DFT results

With HSE06//r2SCAN+rVV10, we obtain for the initially clean α-MoO3(010) surface with 5.4 O atoms per nm² each replaced by 2 F (1.29 nm² surface cell) (remark: a rebuilt layer, which a real surface needn't reach; the slab may be too thin) a vacuum level shift relative to the unmodified surface, referenced to the electrostatic potential deep in the slab of 0.05 eV.
With PBE0-D3(BJ)//ωB97X-D3(BJ), we obtain for the electron-induced loss of a singly charged hydrogen cation from gas-phase CHCl2Br leaving neutral CCl2Br and 2 free electrons an Eth (thermochemical, 0 K) of 17.39 eV.
With harmonic transition-state theory on optB88-vdW//rev-vdW-DF2, we obtain for the reaction CHNH* → CNH* + H* on Ir(111) (remark: the same calculation in rev-vdW-DF2 missed its lab check on barriers) a log10 of the forward rate constant in s⁻¹ at 200 °C of 3.1, a log10 of the forward rate constant in s⁻¹ at 300 °C of 4.8, a log10 of the forward rate constant in s⁻¹ at 400 °C of 6.1 and a log10 of the reverse rate constant in s⁻¹ at 300 °C, per site at unit coverages of 2.6.
With detailed balance with unit sticking on rev-vdW-DF2, we obtain for CH2CHOH on Pt(111) (remark: this method missed its lab check on binding energies) a base-10 logarithm of the desorption rate constant in s⁻¹ at 200 °C of 2.0, a base-10 logarithm of the desorption rate constant in s⁻¹ at 300 °C of 4.7 and a base-10 logarithm of the desorption rate constant in s⁻¹ at 400 °C of 6.5.
With r2SCAN on r2SCAN+rVV10 geometries, we obtain for a surface Rh atom (bonded to 9 Rh, and to Mo of the adsorbate; 0.1 Å above the adsorbate-free surface's top heavy atom) beside the adsorbed product of the step MoF6 → MoF5* + F* on bare Rh(111) (coverage 1.01 per nm²) (remark: the product may have lower forms) a Bader effective charge of rhodium in the ground state of -0.16 e and a final-state Bader charge of Rh, including the core-hole charge of -0.27 e.
Calculations on single Cr atom on freestanding pristine monolayer GaS with r2SCAN+rVV10 (remark: this method missed its lab check) yield an E_bind at the most favourable binding site, free-atom reference, positive when bound of 0.90 eV, a saddle-point energy for passing through, measured from the free-atom limit of 0.29 eV, an energy change on moving one Cr atom from the bulk to its most stable site of 2.84 eV and a transition-state energy for passing through the sheet, relative to bulk Cr of 4.04 eV.
With dielectric-dependent range-separated hybrid r2SCAN, we obtain for substitutional defect In_Se in an unsupported 2H-WSe2 sheet one monolayer thick a lowest-energy charge state for a mid-gap Fermi level of 0.00 e, a most positive stable charge state of 1 e and a lowest stable charge state of -1 e.
Calculations on MoCl5* dissociation to MoCl4* + Cl* on O/Mo(110) with 6.2 O atoms/nm² (surface cell area 1.12 nm²) with RPBE//rev-vdW-DF2 (remark: the saddle has no imaginary mode on a rigid slab; the layer rearranges into a higher form than its reference, and a lower one may exist; the clean surface's value is doubtful) yield a transition-state destabilization relative to the clean surface, both energies referenced to the gas (positive = less stable) of 1.17 eV.
Calculations on an O atom (bonded to 4 In; 3.00 Å from the defect) at interstitial H (charge -1; as a hydroxyl; nearest metals In at 2.4 Å, In at 2.5 Å, In at 2.9 Å, Ga at 2.9 Å and Ga at 3.3 Å) in amorphous multicomponent oxide with In, Ga and Zn cations in a mole ratio of 3:1:1 with r²SCAN (remark: not checked against measurements; a learned potential made the glass; metals trap two of the electrons, and in HSE06 such forms are almost never as stable as charge +1; without the cell's charged background, about 0.2 eV higher per unit of positive charge; with the core hole its sign may differ) yield an initial-state chemical shift of the O 1s binding energy from its mean in the defect-free film of -0.06 eV and an initial-state O 1s core-level binding energy shift relative to the same atom in the defect-free structure of -0.24 eV.
With transition-state theory on r2SCAN+rVV10, we obtain for the reaction EtOH → OEt* + H* (by O-H scission; EtOH = ethanol) on pristine W(110) (1.13 nm² surface unit cell, gas-phase pressure of 10 Pa) (remark: this method missed its lab check on sticking probabilities) a log10 of the site-normalized net reaction rate in s⁻¹ at 150 °C, with competing channels neglected of 4.6, a log10 of the site-normalized net reaction rate in s⁻¹ at 250 °C, with competing channels neglected of 4.5, a log10 of the site-normalized net reaction rate in s⁻¹ at 350 °C, with competing channels neglected of 4.5 and a log10 of the site-normalized net reaction rate in s⁻¹ at 450 °C, with competing channels neglected of 4.5.
With r²SCAN, we obtain for the N_O defect in a-In-Zn-O (In/Zn = 1/1) (oxygen position formerly bound to zinc (1.93 Å) and indium (2.11, 2.13, 2.62 Å), electron chemical potential at the CBM, atomic references ½N2 and ½O2) (remark: a learned potential made the glass; not checked against measurements, and a related check on crystals missed; one site in one model) an E_form, charge state +1 of 5.16 eV and an E_form, charge state -1 of 4.29 eV.
With HSE06 on r2SCAN geometries, we obtain for an O atom (bonded to 2 In and 1 Ga; 3.16 Å from the defect) at an O vacancy (charge 0; the missing O was bonded to 3 In and 1 Zn; nearest metals Zn at 1.6 Å, In at 1.9 Å, In at 2.5 Å, In at 2.9 Å and In at 3.1 Å) in amorphous multicomponent oxide with In, Ga and Zn cations in a mole ratio of 3:1:2 (remark: such values missed their lab check; a learned potential made the glass; it may ionize in a larger cell) a NQCC C_Q for ¹⁷O of 4.46 MHz.